Calculated properties

[DFT-r2SCAN] UPdGe in Pnma, (100) surface, ending in U over PdGe: outer atoms move out from slab middle (U) = -0.36 Å
[DFT-r2SCAN] vanadium metal (V) in Pmma, no. 51, (210) surface, V termination above V: outer atoms move out from slab middle (V) = -0.10 Å
[DFT-r2SCAN] titanium digermanide (TiGe2) in Cmcm, no. 63, (001) surface, TiGe2 termination above TiGe2: outer atoms move out from slab middle (Ti) = -0.19 Å, outer atoms move out from slab middle (Ge) = 0.10 Å
[DFT-r2SCAN] CaReO4Cl·2H2O(110) in Cmcm, no. 63, O termination above Cl: outer atoms move out from slab middle (O) = 0.05 Å
[DFT-r2SCAN] lithium orthoplumbate (Li4PbO4) in Cmcm, no. 63, (111) surface, O termination above 3 Li: outer atoms move out from slab middle (O) = 0.01 Å
[DFT-r2SCAN] Ba2PtO3 in Immm, (110) surface, ending in half a plane of O over Ba2PtO2: outer atoms move out from slab middle (O) = -0.38 Å
[DFT-r2SCAN] VBaN2(041) in Cmce, no. 64, Ba termination above a half-occupied layer of N and 2 N: outer atoms move out from slab middle (Ba) = -0.09 Å
[DFT-r2SCAN] Al12Si(110) in Im-3, no. 204, a half-occupied layer of Si termination above Al: outer atoms move out from slab middle (Si) = -0.27 Å
[DFT-r2SCAN] La3Pd2ZnIn3 in P-62m, (10-10) surface, ending in La over Pd: outer atoms move out from slab middle (La) = -0.22 Å
[DFT-r2SCAN] Cu2BaF8(20-1) in C2, no. 5, F termination above F and Cu: outer atoms move out from slab middle (F) = -0.22 Å
[DFT-r2SCAN] chalcopyrite zinc silicon diarsenide(101), a half-occupied layer of As termination above Zn: outer atoms move out from slab middle (As) = -0.21 Å
[DFT-r2SCAN] Nb21S8(310) in I4/m, no. 87, Nb termination above Nb and Nb: outer atoms move out from slab middle (Nb) = -0.12 Å